Formula, Space group, Case, Theory, Remark, Result
C2H2N6O4, "P21/c, #14", -, LDA, -, theoretical minimum direct band gap 2.985 eV
RuPt2Ni2Al5, P4mm, -, PET-OMat-S (machine-learned potential), -, elastic stiffness constant C44 94.61 GPa; Poisson's ratio (Voigt–Reuss–Hill average) 0.337; polycrystalline P-wave velocity 5.304 km/s; polycrystalline shear wave velocity 2.631 km/s; θD^el 369.9 K
Ti4GeSe10, "P-3m1, #164", -, rev-vdW-DF2, -, formation energy from the elements -0.95 eV/atom
Ti3PtS8, "R-3m, #166", P = 1.5 GPa, r2SCAN+D3(BJ), -, volume per atom 18.8 Å3/atom
RbKSc2As2O, "I4mm, #107", -, SevenNet-l3i5 (machine-learned potential), without LO-TO splitting, highest Γ-point phonon frequency 309 cm⁻¹
LaYSbBi, "R3m, #160", -, PBEsol, -, formation energy from the elements -1.12 eV/atom
TiSi3O8, "P2/m, #10", under biaxial strain of +1.5% in the (001) plane, optB88-vdW, doubtful, me* 1.13 m0
Ag2SnSbSe4, "P2/m, #10", -, rMS-RPBEl, -, mean density of states in a window of roughly ±0.2 eV centred on EF 0.218 states/eV per atom